Calculated properties

crystal, functional, result
O* on Ta(110), the mean of r2SCAN and BEEF-vdW, O chemisorption energy at 1/4 ML -5.02 eV; incremental adsorption energy of O from 1/4 to 1/2 ML coverage -4.86 eV; E_ads(O) from 1/2 to 1 ML -4.05 eV; ΔWF at 1/4 ML coverage -0.35 eV; perpendicular O vibrational frequency at 1/4 ML 477 cm⁻¹; energy to exchange the top two layers with adsorbed oxygen 0.00 eV atom⁻¹
O on Co(0001) under -2% strain, "r2SCAN (our DFT code, four layers)", O chemisorption energy at 1/4 ML -2.67 eV; incremental adsorption energy of O from 1/4 to 1/2 ML coverage -1.73 eV; E_ads(O) from 1/2 to 1 ML -0.848 eV; perpendicular O vibrational frequency at 1/4 ML 530 cm⁻¹
O on W(110) under +4% strain, PET-MAD (a learned potential), O chemisorption energy at 1/4 ML -4.95 eV; incremental adsorption energy of O from 1/4 to 1/2 ML coverage -5.03 eV; E_ads(O) from 1/2 to 1 ML -4.45 eV; perpendicular O vibrational frequency at 1/4 ML 467 cm⁻¹
O on Pt(111) under +1% strain, the mean of r2SCAN and BEEF-vdW, O chemisorption energy at 1/4 ML -1.16 eV; incremental adsorption energy of O from 1/4 to 1/2 ML coverage -0.669 eV; ΔWF at 1/4 ML coverage 0.14 eV; perpendicular O vibrational frequency at 1/4 ML 442 cm⁻¹; energy to exchange the top two layers with adsorbed oxygen 0.00 eV atom⁻¹
O on Cu(111) under -2% strain, BEEF-vdW (VASP), O chemisorption energy at 1/4 ML -1.27 eV; incremental adsorption energy of O from 1/4 to 1/2 ML coverage 0.0809 eV; E_ads(O) from 1/2 to 1 ML 1.44 eV; ΔWF at 1/4 ML coverage 1 eV; perpendicular O vibrational frequency at 1/4 ML 455 cm⁻¹
O on Be(0001) under -1.2% strain, PET-MAD (a learned potential), O chemisorption energy at 1/4 ML -4.43 eV; incremental adsorption energy of O from 1/4 to 1/2 ML coverage -4.30 eV; E_ads(O) from 1/2 to 1 ML -2.41 eV; perpendicular O vibrational frequency at 1/4 ML 497 cm⁻¹
oxygen on Ir(111) at -2% strain, "BEEF-vdW (VASP, free layers: 2, layers: 6)", O chemisorption energy at 1/4 ML -1.43 eV; incremental adsorption energy of O from 1/4 to 1/2 ML coverage -1.11 eV; E_ads(O) from 1/2 to 1 ML 0.0101 eV; ΔWF at 1/4 ML coverage 0.38 eV; perpendicular O vibrational frequency at 1/4 ML 493 cm⁻¹
oxygen on a monolayer of Pd on Pt(111), the mean of r2SCAN and BEEF-vdW, O chemisorption energy at 1/4 ML -1.26 eV; incremental adsorption energy of O from 1/4 to 1/2 ML coverage -0.669 eV; E_ads(O) from 1/2 to 1 ML 0.602 eV; ΔWF at 1/4 ML coverage 0.60 eV; perpendicular O vibrational frequency at 1/4 ML 455 cm⁻¹; energy to exchange the top two layers with adsorbed oxygen 0.033 eV atom⁻¹
O on Re(0001) under +4% strain, PET-MAD (a learned potential), O chemisorption energy at 1/4 ML -5.21 eV; incremental adsorption energy of O from 1/4 to 1/2 ML coverage -4.95 eV; E_ads(O) from 1/2 to 1 ML -4.03 eV; perpendicular O vibrational frequency at 1/4 ML 520 cm⁻¹
O on Mo(110) under +0.8% strain, PET-MAD (a learned potential), O chemisorption energy at 1/4 ML -5.10 eV; incremental adsorption energy of O from 1/4 to 1/2 ML coverage -4.85 eV; E_ads(O) from 1/2 to 1 ML -4.24 eV; perpendicular O vibrational frequency at 1/4 ML 473 cm⁻¹
O on Y–Pb–Y(0001) under -2% strain, PET-MAD (a learned potential), O chemisorption energy at 1/4 ML -7.76 eV; incremental adsorption energy of O from 1/4 to 1/2 ML coverage -7.59 eV; E_ads(O) from 1/2 to 1 ML -7.56 eV; perpendicular O vibrational frequency at 1/4 ML 334 cm⁻¹
oxygen on Al(111) at -4.5% strain, "r2SCAN (our DFT code, four layers)", O chemisorption energy at 1/4 ML -4.49 eV; incremental adsorption energy of O from 1/4 to 1/2 ML coverage -4.50 eV; E_ads(O) from 1/2 to 1 ML -4.84 eV; ΔWF at 1/4 ML coverage -0.02 eV; perpendicular O vibrational frequency at 1/4 ML 444 cm⁻¹
oxygen on a monolayer of Re on Ir on Re(0001) at -1% strain, the mean of r2SCAN and BEEF-vdW, O chemisorption energy at 1/4 ML -3.49 eV; perpendicular O vibrational frequency at 1/4 ML 541 cm⁻¹; energy to exchange the top two layers with adsorbed oxygen 0.59 eV atom⁻¹
O on Ag(111) under +5% strain, the mean of r2SCAN and BEEF-vdW, O chemisorption energy at 1/4 ML -0.636 eV; incremental adsorption energy of O from 1/4 to 1/2 ML coverage 0.303 eV; E_ads(O) from 1/2 to 1 ML 1.41 eV; ΔWF at 1/4 ML coverage 1.07 eV; perpendicular O vibrational frequency at 1/4 ML 299 cm⁻¹; energy to exchange the top two layers with adsorbed oxygen 0.00 eV atom⁻¹
oxygen adsorbed on a single atomic layer of iridium on palladium (111), the mean of r2SCAN and BEEF-vdW, O chemisorption energy at 1/4 ML -2.20 eV; incremental adsorption energy of O from 1/4 to 1/2 ML coverage -1.70 eV; E_ads(O) from 1/2 to 1 ML -0.77 eV; ΔWF at 1/4 ML coverage 0.14 eV; perpendicular O vibrational frequency at 1/4 ML 442 cm⁻¹; energy to exchange the top two layers with adsorbed oxygen 0.13 eV atom⁻¹
O on the Mg(0001)-supported Al monolayer with an interlayer of Cd, PET-MAD (a learned potential), O chemisorption energy at 1/4 ML -5.38 eV; incremental adsorption energy of O from 1/4 to 1/2 ML coverage -5.60 eV; E_ads(O) from 1/2 to 1 ML -6.33 eV; perpendicular O vibrational frequency at 1/4 ML 320 cm⁻¹
O on Pd(111) under -4.8% strain, PET-MAD (a learned potential), O chemisorption energy at 1/4 ML -1.91 eV; incremental adsorption energy of O from 1/4 to 1/2 ML coverage -1.13 eV; E_ads(O) from 1/2 to 1 ML 0.603 eV; perpendicular O vibrational frequency at 1/4 ML 499 cm⁻¹
O on the W(110)-supported Pt monolayer with an interlayer of Ir, PET-MAD (a learned potential), O chemisorption energy at 1/4 ML -1.99 eV; incremental adsorption energy of O from 1/4 to 1/2 ML coverage -1.55 eV; E_ads(O) from 1/2 to 1 ML 0.142 eV; perpendicular O vibrational frequency at 1/4 ML 401 cm⁻¹
oxygen on a monolayer of Re on Rh on Au(111), PET-MAD (a learned potential), O chemisorption energy at 1/4 ML -5.23 eV; incremental adsorption energy of O from 1/4 to 1/2 ML coverage -4.98 eV; E_ads(O) from 1/2 to 1 ML -4.01 eV; perpendicular O vibrational frequency at 1/4 ML 479 cm⁻¹
oxygen adlayer on an Ir(ML)/Ir/Ni(111) stack subjected to +4% strain, PET-MAD (a learned potential), O chemisorption energy at 1/4 ML -2.86 eV; incremental adsorption energy of O from 1/4 to 1/2 ML coverage -1.98 eV; E_ads(O) from 1/2 to 1 ML 0.0311 eV; perpendicular O vibrational frequency at 1/4 ML 567 cm⁻¹
O on V–Fe–V(110) under -4.9% strain, PET-MAD (a learned potential), O chemisorption energy at 1/4 ML -5.87 eV; incremental adsorption energy of O from 1/4 to 1/2 ML coverage -5.20 eV; E_ads(O) from 1/2 to 1 ML -4.18 eV; perpendicular O vibrational frequency at 1/4 ML 568 cm⁻¹
+2%-strained Ta/W/Mo(110) surface (one Ta layer) with adsorbed oxygen, "r2SCAN (our DFT code, free layers: 2, k points: 12, layers: 5, spin orbit: False)", O chemisorption energy at 1/4 ML -5.16 eV; ΔWF at 1/4 ML coverage -0.23 eV
O on V–Co–V(110) under -4.8% strain, PET-MAD (a learned potential), O chemisorption energy at 1/4 ML -5.94 eV; incremental adsorption energy of O from 1/4 to 1/2 ML coverage -5.26 eV; E_ads(O) from 1/2 to 1 ML -4.20 eV; perpendicular O vibrational frequency at 1/4 ML 544 cm⁻¹
atomic oxygen on the Al monolayer supported on Ti(0001) at a strain of -2.5%, PET-MAD (a learned potential), O chemisorption energy at 1/4 ML -5.36 eV; incremental adsorption energy of O from 1/4 to 1/2 ML coverage -5.54 eV; E_ads(O) from 1/2 to 1 ML -6.24 eV; perpendicular O vibrational frequency at 1/4 ML 358 cm⁻¹